bare Cu(111), reaction C4H10O3P* → C4H10O2P* + O* at a full inhibitor layer of butylphosphonic acid (bound by BuPO3H2 → PC4H10O3* + ½ H2; 5.4 per nm²), 1.48 nm² cell / r²SCAN+rVV10 (remark: this method missed its lab check on layers' densities and losses; other bonds change too) / energy barrier to reaction 2.35 eV
SiO₂ (amorphous, dried, strained exposed Si, 1.4 free OH/nm²), reaction AsH3 → AsH2* + H* (with the H going to the surface's O, opening one of the surface's Si-O bonds), 1.45 nm² cell / HSE06-D3(BJ)//r²SCAN+rVV10 (remark: r2SCAN+rVV10 missed its lab check on barriers; one patch of a glass that a learned potential made; the slab has a lower form) / energy barrier with respect to the adsorbed state 1.10 eV / transition-state level, with the zero of energy at the separated reactants 0.59 eV
Si(110) surface with each topmost Si atom bonded to one H atom, etch step (*Si)(*SiH)2SiF + HF(g) → (*Si)(*SiH)SiF2 + *SiH2 (HF breaking the Si-Si chain bond), 1.25 nm² cell / RPBE//r²SCAN+rVV10 (remark: r2SCAN+rVV10 missed its lab check on barriers) / reaction barrier measured from the adsorbed initial state 1.94 eV / transition-state energy minus the sum of the isolated reactant energies 1.85 eV / backward barrier 1.60 eV
clean Ru(0001) surface, reaction EtSH → C2H5S* + H* (EtSH = ethanethiol), 1.01 nm² cell / optB88-vdW//r²SCAN+rVV10 (remark: r2SCAN+rVV10 missed its lab check on barriers) / energy barrier with respect to the adsorbed state 0.22 eV / transition-state level, with the zero of energy at the separated reactants -1.38 eV
H-passivated Si₀.₇₅Ge₀.₂₅(001)-2×1, except at the reaction site, pseudomorphic to Si with −1.0% in-plane strain, reaction SiH2Cl2(g) → SiH2Cl* + Cl* (dissociative adsorption) at the two atoms of one dimer (bare Si and bare Si), 2.36 nm² cell / RPBE//r²SCAN+rVV10 (remark: r2SCAN+rVV10 missed its lab check on barriers; one random arrangement of the alloy) / activation energy with respect to the adsorbed reactant 0.10 eV / ΔE‡ measured from the infinitely separated reactants 0.23 eV / reverse activation barrier Ea(rev) 1.84 eV / ΔE‡_overall, largest rise from any state to a subsequent one 0.23 eV
clean W(110) surface, reaction MeSO3H → CH3O3S* + H* (by C-H scission; MeSO3H = methanesulfonic acid), 1.13 nm² cell / optB88-vdW//r²SCAN+rVV10 (remark: r2SCAN+rVV10 missed its lab check on barriers; a lower path may exist; a lower, reacted state exists) / energy barrier with respect to the adsorbed state 0.68 eV
otherwise H-covered Si(001)-2×1, reaction Cl* + H* → HCl(g) (recombinative desorption) at neighbouring atoms of two dimers in one row (Si-Cl and Ge-H), 2.36 nm² cell / r²SCAN+rVV10 (remark: this method missed its lab check on barriers; a lower path may exist; a spin crossing wasn't calculated; no saddle was found) / ΔE‡ 2.86 eV
otherwise H-passivated Ge(001)-2×1 surface, reaction SiHCl3(g) → SiCl3* + H* (dissociative adsorption) at the two atoms of one dimer (bare Ge and bare Ge), 2.56 nm² cell / HSE06-D3(BJ)//r²SCAN+rVV10 (remark: r2SCAN+rVV10 missed its lab check on barriers) / activation energy with respect to the adsorbed reactant 0.59 eV / ΔE‡ measured from the infinitely separated reactants 0.02 eV / reverse activation barrier Ea(rev) 2.11 eV / ΔE‡_overall, largest rise from any state to a subsequent one 0.59 eV
amorphous HfO2 with 6.7 OH per nm², reaction C3H7Cl2Si* + H* → C3H8 + Cl2Si* at a full inhibitor layer of trichloro(propyl)silane (bound by Si(nPr)Cl3 + H* → SiC3H7Cl2* + HCl; 2.5 per nm²), 1.19 nm² cell / optB88-vdW//r²SCAN+rVV10 (remark: r2SCAN+rVV10 missed its lab check on layers' densities and losses; a lower path may exist; one patch of a glass that a learned potential made) / energy barrier to reaction 2.28 eV
a-Si₃N₄ with an areal density of 4.3 per nm² for NH₂ and 4.3 per nm² for NH, reaction N-H* + Ru(EtCp)(dmpd) → N-Ru(EtCp)* + Hdmpd (Ru(EtCp)(dmpd) = (2,4-dimethylpentadienyl)(ethylcyclopentadienyl)ruthenium), 1.16 nm² cell / ωB97M-V//r²SCAN+rVV10 (remark: r2SCAN+rVV10 missed its lab check on barriers; crowded by its periodic images; its edge-sharing tetrahedra may be unusually reactive; one patch of a glass that a learned potential made; the saddle may be that of another motion; the slab has a lower form) / energy barrier with respect to the adsorbed state 1.58 eV / transition-state level, with the zero of energy at the separated reactants 0.49 eV
clean Mo(110) surface, reaction Ru(C6H6)(chd) → Ru(C6H6)* + chd* (Ru(C6H6)(chd) = (benzene)(1,3-cyclohexadiene)ruthenium), 1.12 nm² cell / RPBE//r²SCAN+rVV10 (remark: r2SCAN+rVV10 missed its lab check on barriers; crowded by its periodic images; from a constrained structure, not a true saddle; the adsorbed molecule has a nearly broken bond) / energy barrier with respect to the adsorbed state 1.23 eV
(2×1) phase of H-covered Ge(001), reaction H* + H* → H2(g) (recombinative desorption) at the two atoms of one dimer (Ge-H and Sn-H), 2.56 nm² cell / RPBE//r²SCAN+rVV10 (remark: r2SCAN+rVV10 missed its lab check on barriers; a higher saddle may lie on the way; the surface rearranged as it relaxed) / ΔE‡ 1.59 eV / energy barrier of the reverse surface reaction, from adsorbed products 1.07 eV
bare TiN(100) slab, reaction Si(nBu)(OH)3 → Si(nBu)(OH)2* + OH* (Si(nBu)(OH)3 = butyltrihydroxysilane), 1.16 nm² cell / r²SCAN+rVV10 (remark: this method missed its lab check on barriers) / energy barrier with respect to the adsorbed state 0.73 eV / transition-state level, with the zero of energy at the separated reactants -1.45 eV
hydroxylated β-Ga₂O₃(010) with 5.8 terminal and 5.8 bridging OH/nm², reaction O-H* + AlMe2(OiPr) → O-AlMe(OiPr)* + CH4 (first ligand exchange), 1.37 nm² cell / r²SCAN+rVV10 (remark: this method missed its lab check on barriers) / activation energy with respect to the adsorbed reactant 0.66 eV / ΔE‡ measured from the infinitely separated reactants -1.56 eV / energy barrier of the reverse surface reaction, from adsorbed products 2.22 eV
glassy Zn₂SiO₄, reaction Si-O + H2O → Si-OH + H-O of one molecule with one Si-O bond, at one 1.62 Å bond picked for a low transition state, with the attacked Si bonded to 4 O, and the leaving O to 1 Si and 2 Zn at angles of 95° and 142° to the bond / PBE0-D3(BJ) on r²SCAN+rVV10 geometries (remark: barely checked against measurements; a learned potential made the glass; other bonds change too; probably about 0.2 eV too low, to judge by coupled cluster on molecules; the search is unsure in glasses with a metal; includes the molecule's move from another atom, where it may react more easily; the attacked bond doesn't fully break) / reaction barrier measured from the molecule's most stable state beside the bond 0.71 eV
clean (001) surface of C54-TiSi₂, reaction MoCp2H2 → MoH(C5H5)2* + H* (MoCp2H2 = bis(cyclopentadienyl)dihydridomolybdenum), 1.57 nm² cell / rev-vdW-DF2//r²SCAN+rVV10 (remark: r2SCAN+rVV10 missed its lab check on barriers; a higher saddle may lie on the way; the adsorbed molecule has a nearly broken bond; the slab has a lower form) / energy barrier with respect to the adsorbed state 0.31 eV
monoclinic ZrO₂(1̄11), hydroxylated (4.5 bridging OH per nm²), reaction MoCl5 → MoCl4* + Cl* at a full inhibitor layer of acetylacetone (enol) (bound by Hacac + OH* → C5H7O2* + H2O; 3.0 per nm²), 1.33 nm² cell / HSE06-D3(BJ)//r²SCAN+rVV10 (remark: not checked against measurements; an unconfirmed saddle; the adsorbed precursor is ionized, so this holds only at about one per cell) / energy barrier with respect to the adsorbed state 0.49 eV